First-principles data

r2SCAN gives Ba2SrRuO6 in Fm-3m a plasma frequency of 1.27 eV, a rms Fermi velocity of 1.19 ×10⁵ m/s, a resistivity times mean free path of 39.3 ×10⁻¹⁶ Ω m² and a spin polarisation of current of 100 %.
r2SCAN predicts that LaPtCu4 in No. 187 has a plasma frequency of 4.29 eV, a rms Fermi velocity of 5.30 ×10⁵ m/s, a resistivity times mean free path of 15.1 ×10⁻¹⁶ Ω m², a lowest plasma frequency of 3.48 eV, a highest plasma frequency of 5.58 eV and a resistivity times mean free path along best axis of 9.84 ×10⁻¹⁶ Ω m².
r2SCAN predicts that Ca2LaNi4Ga2 in No. 12 has a plasma frequency of 3.45 eV, a rms Fermi velocity of 3.75 ×10⁵ m/s, a resistivity times mean free path of 17.1 ×10⁻¹⁶ Ω m², a lowest plasma frequency of 2.52 eV, a highest plasma frequency of 4.54 eV and a resistivity times mean free path along best axis of 11.3 ×10⁻¹⁶ Ω m².
r2SCAN gives Sr3Ag3In8 in No. 71 a plasma frequency of 3.80 eV, a rms Fermi velocity of 7.31 ×10⁵ m/s, a resistivity times mean free path of 25.5 ×10⁻¹⁶ Ω m², a lowest plasma frequency of 3.35 eV, a highest plasma frequency of 4.07 eV and a resistivity times mean free path along best axis of 21.5 ×10⁻¹⁶ Ω m².
r2SCAN predicts that Pd4Cu4Ag in No. 2 has a plasma frequency of 5.47 eV, a rms Fermi velocity of 7.21 ×10⁵ m/s, a resistivity times mean free path of 12.5 ×10⁻¹⁶ Ω m², a lowest plasma frequency of 4.98 eV, a highest plasma frequency of 5.96 eV and a resistivity times mean free path along best axis of 11.0 ×10⁻¹⁶ Ω m².
r²SCAN+rVV10 gives Rb4Sc3USe8 in No. 166 a plasma frequency of 0.35 eV, a rms Fermi velocity of 1.53 ×10⁵ m/s, a resistivity times mean free path of 662 ×10⁻¹⁶ Ω m², a lowest plasma frequency of 0.21 eV, a highest plasma frequency of 0.40 eV and a resistivity times mean free path along best axis of 506 ×10⁻¹⁶ Ω m².
r2SCAN gives SrCu3Zn in No. 74 a plasma frequency of 4.41 eV, a rms Fermi velocity of 5.59 ×10⁵ m/s, a resistivity times mean free path of 15.0 ×10⁻¹⁶ Ω m², a lowest plasma frequency of 3.67 eV, a highest plasma frequency of 4.89 eV and a resistivity times mean free path along best axis of 12.6 ×10⁻¹⁶ Ω m².
r2SCAN gives Ca4AgAl in No. 123 a plasma frequency of 4.22 eV, a rms Fermi velocity of 5.10 ×10⁵ m/s, a resistivity times mean free path of 16.0 ×10⁻¹⁶ Ω m², a lowest plasma frequency of 4.14 eV, a highest plasma frequency of 4.38 eV and a resistivity times mean free path along best axis of 15.5 ×10⁻¹⁶ Ω m².
r2SCAN predicts that TbNiGa2 in No. 63 has a plasma frequency of 4.00 eV, a rms Fermi velocity of 5.42 ×10⁵ m/s, a resistivity times mean free path of 17.6 ×10⁻¹⁶ Ω m², a lowest plasma frequency of 3.15 eV, a highest plasma frequency of 4.88 eV and a resistivity times mean free path along best axis of 11.7 ×10⁻¹⁶ Ω m².
r2SCAN gives Y2AlSe in No. 63 a plasma frequency of 2.97 eV, a rms Fermi velocity of 4.43 ×10⁵ m/s, a resistivity times mean free path of 25.8 ×10⁻¹⁶ Ω m², a lowest plasma frequency of 2.30 eV, a highest plasma frequency of 3.75 eV and a resistivity times mean free path along best axis of 16.5 ×10⁻¹⁶ Ω m².
r2SCAN gives ScZnGaSi in No. 47 a plasma frequency of 6.75 eV, a rms Fermi velocity of 8.62 ×10⁵ m/s, a resistivity times mean free path of 10.0 ×10⁻¹⁶ Ω m², a lowest plasma frequency of 6.47 eV, a highest plasma frequency of 7.15 eV and a resistivity times mean free path along best axis of 8.97 ×10⁻¹⁶ Ω m².
r2SCAN gives RhGaSn3 in No. 12 a plasma frequency of 4.54 eV, a rms Fermi velocity of 7.08 ×10⁵ m/s, a resistivity times mean free path of 17.7 ×10⁻¹⁶ Ω m², a lowest plasma frequency of 4.13 eV, a highest plasma frequency of 5.12 eV and a resistivity times mean free path along best axis of 14.5 ×10⁻¹⁶ Ω m².
r2SCAN gives BaPd2Si in No. 63 a plasma frequency of 3.96 eV, a rms Fermi velocity of 5.82 ×10⁵ m/s, a resistivity times mean free path of 20.5 ×10⁻¹⁶ Ω m², a lowest plasma frequency of 1.29 eV, a highest plasma frequency of 4.85 eV and a resistivity times mean free path along best axis of 13.6 ×10⁻¹⁶ Ω m².
r2SCAN predicts that La2IrAgIn in No. 11 has a plasma frequency of 2.55 eV, a rms Fermi velocity of 3.12 ×10⁵ m/s, a resistivity times mean free path of 25.8 ×10⁻¹⁶ Ω m², a lowest plasma frequency of 1.99 eV, a highest plasma frequency of 3.22 eV and a resistivity times mean free path along best axis of 17.9 ×10⁻¹⁶ Ω m².
r2SCAN predicts that MnRhAu2 in No. 123 has a plasma frequency of 4.69 eV, a rms Fermi velocity of 4.95 ×10⁵ m/s, a resistivity times mean free path of 11.8 ×10⁻¹⁶ Ω m², a lowest plasma frequency of 4.41 eV, a highest plasma frequency of 4.83 eV and a resistivity times mean free path along best axis of 11.5 ×10⁻¹⁶ Ω m².
r2SCAN gives BaAu6Si in R-3m a plasma frequency of 4.77 eV, a rms Fermi velocity of 7.46 ×10⁵ m/s, a resistivity times mean free path of 17.3 ×10⁻¹⁶ Ω m², a lowest plasma frequency of 3.80 eV, a highest plasma frequency of 5.19 eV and a resistivity times mean free path along best axis of 15.5 ×10⁻¹⁶ Ω m².
r2SCAN predicts that Y2Rh5P2 in No. 123 has a plasma frequency of 3.41 eV, a rms Fermi velocity of 4.56 ×10⁵ m/s, a resistivity times mean free path of 20.9 ×10⁻¹⁶ Ω m², a lowest plasma frequency of 3.37 eV, a highest plasma frequency of 3.48 eV and a resistivity times mean free path along best axis of 20.4 ×10⁻¹⁶ Ω m².
r2SCAN gives Hf2TiN2 in No. 12 a plasma frequency of 3.33 eV, a rms Fermi velocity of 3.84 ×10⁵ m/s, a resistivity times mean free path of 19.0 ×10⁻¹⁶ Ω m², a lowest plasma frequency of 2.53 eV, a highest plasma frequency of 4.04 eV and a resistivity times mean free path along best axis of 14.4 ×10⁻¹⁶ Ω m².
r2SCAN predicts that Ca2Au7Ga2 in No. 12 has a plasma frequency of 5.17 eV, a rms Fermi velocity of 7.83 ×10⁵ m/s, a resistivity times mean free path of 15.5 ×10⁻¹⁶ Ω m², a lowest plasma frequency of 3.70 eV, a highest plasma frequency of 5.97 eV and a resistivity times mean free path along best axis of 12.2 ×10⁻¹⁶ Ω m².
r2SCAN predicts that Fe2CoSi in No. 47 has a plasma frequency of 4.56 eV, a rms Fermi velocity of 3.99 ×10⁵ m/s, a resistivity times mean free path of 10.7 ×10⁻¹⁶ Ω m², a lowest plasma frequency of 4.44 eV, a highest plasma frequency of 4.69 eV and a resistivity times mean free path along best axis of 9.75 ×10⁻¹⁶ Ω m².
r2SCAN predicts that BaCaAu2In in No. 119 has a plasma frequency of 3.81 eV, a rms Fermi velocity of 5.38 ×10⁵ m/s, a resistivity times mean free path of 19.2 ×10⁻¹⁶ Ω m², a lowest plasma frequency of 3.41 eV, a highest plasma frequency of 4.00 eV and a resistivity times mean free path along best axis of 16.8 ×10⁻¹⁶ Ω m².
r2SCAN gives VFe2Ni5 in No. 42 a plasma frequency of 3.37 eV, a rms Fermi velocity of 2.52 ×10⁵ m/s, a resistivity times mean free path of 13.1 ×10⁻¹⁶ Ω m², a lowest plasma frequency of 3.11 eV, a highest plasma frequency of 3.53 eV and a resistivity times mean free path along best axis of 11.7 ×10⁻¹⁶ Ω m².
r2SCAN predicts that ZrRuPt2 in No. 123 has a plasma frequency of 5.12 eV, a rms Fermi velocity of 5.06 ×10⁵ m/s, a resistivity times mean free path of 10.2 ×10⁻¹⁶ Ω m², a lowest plasma frequency of 4.77 eV, a highest plasma frequency of 5.76 eV and a resistivity times mean free path along best axis of 8.13 ×10⁻¹⁶ Ω m².
r2SCAN gives YNiPdSi2 in No. 119 a plasma frequency of 5.23 eV, a rms Fermi velocity of 5.56 ×10⁵ m/s, a resistivity times mean free path of 10.5 ×10⁻¹⁶ Ω m², a lowest plasma frequency of 4.51 eV, a highest plasma frequency of 6.43 eV and a resistivity times mean free path along best axis of 7.37 ×10⁻¹⁶ Ω m².